PBE0-D3(BJ)//ωB97X-D3(BJ) run on gas-phase ion-pair formation e⁻ + As(NEt2)2(OH) → As(NEt2)2⁺ + OH⁻ + e⁻ (remark: not checked against measurements) finished: 0 K thermochemical limit for the reaction = 7.55 eV
CCSD(T)//ωB97X-D3(BJ) run on gas-phase ion-pair formation e⁻ + SnCl3(NMe2) → SnCl3⁻ + NMe2⁺ (rearranged) + e⁻ (remark: not checked against measurements) finished: 0 K thermochemical limit for the reaction = 4.25 eV